DFT results

Task: estimate the DFT (r2SCAN) result for Ca₂Pd₂As (space group Immm).
Answer: plasma frequency 3.69 eV, √⟨v_F²⟩ 6.98 ×10⁵ m/s, ρλ 27.0 ×10⁻¹⁶ Ω m², minimum plasma frequency 0.41 eV, ω_p,max 6.01 eV and ρ × λ (best axis) 10.8 ×10⁻¹⁶ Ω m²

Task: estimate the DFT (r2SCAN) result for MnPdAs (space group P2₁/m).
Answer: plasma frequency 2.77 eV, √⟨v_F²⟩ 3.10 ×10⁵ m/s, ρλ 22.1 ×10⁻¹⁶ Ω m², minimum plasma frequency 1.93 eV, ω_p,max 3.68 eV and ρ × λ (best axis) 13.1 ×10⁻¹⁶ Ω m²